DFT results

HSE06 on r²SCAN geometries gives an H atom (neighbours Ga at 1.79 Å (which has 3 O), In at 1.79 Å (5 O); nearest O at 2.50 and 2.50 Å) at an O vacancy holding one H (charge -1; as H on metal; the missing O was bonded to 2 In and 1 Ga; nearest metals Ga at 1.5 Å, In at 2.0 Å, In at 2.4 Å, Ga at 3.0 Å and Ga at 3.4 Å) in amorphous In-Ga oxide (In:Ga = 1:2) (remark: such values missed their lab check, which had only other elements; a learned potential made the glass; metals trap two of the electrons, and in HSE06 such forms are almost never as stable as charge +1) a quadrupole coupling C_Q of ²H of 0.086 MHz and a field-gradient asymmetry η of 0.03.